compound, case, method, remark, isotropic ⁶⁹Ga hyperfine coupling [MHz], principal ⁶⁹Ga hyperfine value (smallest in size) [MHz], principal ⁶⁹Ga hyperfine value (middle in size) [MHz], principal ⁶⁹Ga hyperfine value (largest in size) [MHz]
low-density non-crystalline InGaZnO4 (mass density 5.24 g/cm³), "Ga atom (neighbours O at 1.82, 1.84 and 1.87 Å; nearest metal Zn at 2.89 Å; 1.75 Å from the defect) with the most spin in its sphere at an O vacancy holding one H (charge 0; as H on metal; the missing O was bonded to 1 Ga and 2 Zn; nearest metals Ga at 1.7 Å, Zn at 1.8 Å, Zn at 1.8 Å, In at 3.1 Å and Zn at 3.5 Å)", LAK on r²SCAN geometries, not checked against measurements; a learned potential made the glass; it may ionize in a larger cell; the isotropic part lacks core polarization; this form is never the stable one in HSE06, 1129, 1073, 1073, 1240
amorphous InGaO_x (In/Ga = 1/5), "Ga atom (neighbours O at 1.84, 1.86, 1.88 and 1.97 Å; nearest metal Ga at 2.74 Å; 4.12 Å from the defect) at an O vacancy (charge +1; the missing O was bonded to 1 In and 2 Ga; nearest metals Ga at 1.8 Å, In at 2.0 Å, Ga at 2.5 Å, Ga at 3.4 Å and Ga at 3.5 Å)", r2SCAN meta-GGA, not checked against measurements; a learned potential made the glass; this method's Ga and In couplings were 30 to 70% too small in two measured radicals; the isotropic part lacks core polarization, 174, 170, 170, 181
amorphous Ga2O3, "Ga atom (neighbours O at 1.84, 1.85 and 1.86 Å; nearest metal Ga at 2.94 Å; 1.66 Å from the defect) with the most spin in its sphere at an O vacancy (charge +1; the missing O was bonded to 3 Ga; nearest metals Ga at 1.7 Å, Ga at 1.8 Å, Ga at 2.1 Å, Ga at 3.1 Å and Ga at 3.1 Å)", LAK on r²SCAN geometries, not checked against measurements; a learned potential made the glass; the isotropic part lacks core polarization; this form is never the stable one in HSE06, 2551, 2474, 2475, 2705
amorphous GaZnO_x (Ga/Zn = 5/1), "Ga atom (neighbours O at 1.82, 1.84 and 1.91 Å; H at 1.62 Å; nearest metal Zn at 3.03 Å; 1.62 Å from the defect) at an O vacancy holding one H (charge 0; as H on metal; the missing O was bonded to 3 Ga; nearest metals Ga at 1.7 Å, Ga at 2.2 Å, Ga at 2.3 Å, Zn at 3.2 Å and Ga at 3.5 Å)", r2SCAN meta-GGA, not checked against measurements; a learned potential made the glass; this method's Ga and In couplings were 30 to 70% too small in two measured radicals; the isotropic part lacks core polarization; this form is never the stable one in HSE06, 804, 774, 775, 862
amorphous indium gallium zinc oxide with an atomic ratio of In:Ga:Zn = 1:4:1, "Ga atom (neighbours O at 1.84, 1.86, 1.86 and 1.87 Å; nearest metal Ga at 3.06 Å; 4.41 Å from the defect) at an O vacancy (charge +1; the missing O was bonded to 1 In and 2 Ga; nearest metals In at 1.6 Å, Ga at 2.6 Å, Ga at 3.1 Å, Zn at 3.3 Å and Ga at 3.4 Å)", LAK on r²SCAN geometries, not checked against measurements; a learned potential made the glass; the isotropic part lacks core polarization; this form is never the stable one in HSE06, 41.5, 39.9, 40.1, 44.3
amorphous indium gallium zinc oxide with an atomic ratio of In:Ga:Zn = 1:1:2, "Ga atom (neighbours O at 1.85, 1.86, 1.87 and 1.90 Å; nearest metal Zn at 3.00 Å; 4.74 Å from the defect) at an O vacancy (charge +1; the missing O was bonded to 1 Ga and 2 Zn; nearest metals Ga at 1.8 Å, Zn at 2.0 Å, Zn at 2.4 Å, Zn at 3.5 Å and Zn at 3.7 Å)", HSE06 on r²SCAN geometries, not checked against measurements; a learned potential made the glass; this method's Ga and In couplings were 30 to 70% too small in two measured radicals; the isotropic part lacks core polarization; this form is never the stable one in HSE06, 23.1, 21.7, 21.7, 25.9
amorphous Ga-Zn oxide (Ga:Zn = 1:1), "Ga atom (neighbours O at 1.83, 1.84, 1.85 and 1.89 Å; nearest metal Zn at 2.98 Å; 4.67 Å from the defect) at an O vacancy (charge +1; the missing O was bonded to 1 Ga and 2 Zn; nearest metals Ga at 1.7 Å, Zn at 2.0 Å, Zn at 2.1 Å, Zn at 2.9 Å and Zn at 3.8 Å)", LAK on r²SCAN geometries, not checked against measurements; a learned potential made the glass; the isotropic part lacks core polarization; this form is never the stable one in HSE06, 36.7, 34.1, 34.4, 41.6
amorphous InGaO_x (In/Ga = 1/2), "Ga atom (neighbours O at 1.86, 1.86 and 1.88 Å; nearest metal Ga at 2.76 Å; 1.92 Å from the defect) with the most spin in its sphere at an O vacancy (charge +1; the missing O was bonded to 4 Ga; nearest metals Ga at 1.9 Å, Ga at 2.3 Å, Ga at 2.3 Å, Ga at 2.4 Å and Ga at 3.2 Å)", HSE06 on r²SCAN geometries, not checked against measurements; a learned potential made the glass; this method's Ga and In couplings were 30 to 70% too small in two measured radicals; the isotropic part lacks core polarization; this form is never the stable one in HSE06, 2059, 1977, 1978, 2223
amorphous indium gallium zinc oxide with an atomic ratio of In:Ga:Zn = 1:2:1, "Ga atom (neighbours O at 1.84, 1.89, 1.94, 2.04 and 2.04 Å; nearest metal Zn at 2.83 Å; 4.02 Å from the defect) at an O vacancy holding one H (charge 0; as H on metal; the missing O was bonded to 2 Ga and 1 Zn; nearest metals Ga at 1.6 Å, Zn at 2.1 Å, Ga at 2.3 Å, Ga at 3.1 Å and Zn at 3.1 Å)", LAK on r²SCAN geometries, not checked against measurements; a learned potential made the glass; the isotropic part lacks core polarization; this form is never the stable one in HSE06, 23.5, 21.0, 21.6, 27.8
amorphous In-Ga-Zn oxide (In:Ga:Zn = 1:3:2), "Ga atom (neighbours O at 1.86, 1.86 and 1.88 Å; nearest metal Zn at 3.05 Å; 1.71 Å from the defect) with the most spin in its sphere at an O vacancy (charge +1; the missing O was bonded to 1 In, 1 Ga and 1 Zn; nearest metals Ga at 1.7 Å, Zn at 2.0 Å, In at 2.5 Å, Ga at 3.1 Å and In at 3.4 Å)", r2SCAN meta-GGA, not checked against measurements; a learned potential made the glass; this method's Ga and In couplings were 30 to 70% too small in two measured radicals; the isotropic part lacks core polarization; this form is never the stable one in HSE06, 1526, 1464, 1465, 1649
amorphous GaZnO_x (Ga/Zn = 1/5), "Ga atom (neighbours O at 1.84, 1.85 and 1.85 Å; nearest metal Zn at 3.13 Å; 1.65 Å from the defect) with the most spin in its sphere at an O vacancy (charge +1; the missing O was bonded to 2 Ga and 1 Zn; nearest metals Ga at 1.6 Å, Ga at 1.9 Å, Zn at 2.2 Å, Zn at 3.0 Å and Zn at 3.4 Å)", LAK on r²SCAN geometries, not checked against measurements; a learned potential made the glass; the structure isn't a minimum in HSE06; the isotropic part lacks core polarization; this form is never the stable one in HSE06, 1065, 1000, 1004, 1190
amorphous indium gallium zinc oxide with an atomic ratio of In:Ga:Zn = 3:2:1, "Ga atom (neighbours O at 1.83, 1.83 and 1.83 Å; nearest metal In at 3.06 Å; 2.01 Å from the defect) at an O vacancy (charge +1; the missing O was bonded to 1 In, 2 Ga and 1 Zn; nearest metals In at 2.0 Å, Ga at 2.0 Å, Zn at 2.5 Å, Ga at 2.5 Å and Ga at 3.5 Å)", r2SCAN meta-GGA, not checked against measurements; a learned potential made the glass; this method's Ga and In couplings were 30 to 70% too small in two measured radicals; the isotropic part lacks core polarization; this form is never the stable one in HSE06, 639, 588, 592, 738
amorphous GaZnO_x (Ga/Zn = 1/2), "Ga atom (neighbours O at 1.79, 1.81, 1.85 and 1.91 Å; nearest metal Zn at 2.78 Å; 3.56 Å from the defect) at an O vacancy (charge +1; the missing O was bonded to 2 Ga and 2 Zn; nearest metals Ga at 1.7 Å, Zn at 2.4 Å, Zn at 2.7 Å, Ga at 2.9 Å and Zn at 3.3 Å)", LAK on r²SCAN geometries, not checked against measurements; a learned potential made the glass; it may ionize in a larger cell; the isotropic part lacks core polarization; this form is never the stable one in HSE06, 23.3, 21.2, 22.0, 26.6
amorphous GaZnO_x (Ga/Zn = 2/1), "Ga atom (neighbours O at 1.86, 1.89 and 1.91 Å; nearest metal Zn at 2.80 Å; 2.72 Å from the defect) with the most spin in its sphere at an O vacancy holding one H (charge 0; as H on metal; the missing O was bonded to 2 Ga and 1 Zn; nearest metals Zn at 1.9 Å, Ga at 2.0 Å, Ga at 2.5 Å, Ga at 2.7 Å and Ga at 3.2 Å)", r2SCAN meta-GGA, not checked against measurements; a learned potential made the glass; this method's Ga and In couplings were 30 to 70% too small in two measured radicals; the isotropic part lacks core polarization; this form is never the stable one in HSE06, 3253, 3181, 3182, 3396
amorphous indium gallium zinc oxide with an atomic ratio of In:Ga:Zn = 2:1:2, "Ga atom (neighbours O at 1.83, 1.84 and 1.86 Å; nearest metal In at 3.04 Å; 1.63 Å from the defect) with the most spin in its sphere at an O vacancy (charge +1; the missing O was bonded to 2 Ga and 1 Zn; nearest metals Ga at 1.6 Å, Ga at 1.9 Å, Zn at 2.1 Å, Zn at 3.0 Å and In at 3.2 Å)", r2SCAN meta-GGA, not checked against measurements; a learned potential made the glass; this method's Ga and In couplings were 30 to 70% too small in two measured radicals; the isotropic part lacks core polarization; this form is never the stable one in HSE06, 960, 905, 909, 1065
amorphous In-Ga oxide (In:Ga = 1:1), "Ga atom (neighbours O at 1.85, 1.85, 1.93 and 1.96 Å; nearest metal In at 3.05 Å; 1.97 Å from the defect) at an O vacancy holding one H (charge 0; as H on metal; the missing O was bonded to 1 In and 2 Ga; nearest metals In at 1.6 Å, Ga at 2.0 Å, Ga at 2.7 Å, Ga at 3.5 Å and In at 3.7 Å)", r2SCAN meta-GGA, not checked against measurements; a learned potential made the glass; this method's Ga and In couplings were 30 to 70% too small in two measured radicals; the isotropic part lacks core polarization; this form is never the stable one in HSE06, 109, 89.0, 93.0, 144
amorphous indium gallium zinc oxide with an atomic ratio of In:Ga:Zn = 1:3:6, "Ga atom (neighbours O at 1.81, 1.82 and 1.82 Å; nearest metal Ga at 2.78 Å; 1.75 Å from the defect) at an O vacancy (charge +1; the missing O was bonded to 2 Ga and 1 Zn; nearest metals Ga at 1.7 Å, Ga at 1.8 Å, Zn at 2.6 Å, Zn at 3.2 Å and Ga at 3.3 Å)", r2SCAN meta-GGA, not checked against measurements; a learned potential made the glass; this method's Ga and In couplings were 30 to 70% too small in two measured radicals; the isotropic part lacks core polarization; this form is never the stable one in HSE06, 667, 611, 612, 778